{"formula": "anatase TiO2", "sg": "I4_1/amd, tetragonal", "case": "+2.4% biaxial strain in the (001) plane", "xc": "PBEsol", "direction-averaged hole mass mh (harmonic mean) [m₀]": 1.374, "strain energy [meV per atom]": 11.52, "average in-plane stress (σxx + σyy)/2 (tensile > 0) [GPa]": 7.071, "lab value": "unstrained TiO2 (anatase, I41/amd): hole mass 0.8 m_e (298 K)"}
{"formula": "Tl2ClBr", "sg": "Imma, orthorhombic", "xc": "PBEsol", "direction-averaged hole mass mh (harmonic mean) [m₀]": 0.343, "total energy with respect to the R-3m-ordered phase [meV per atom]": 3.348}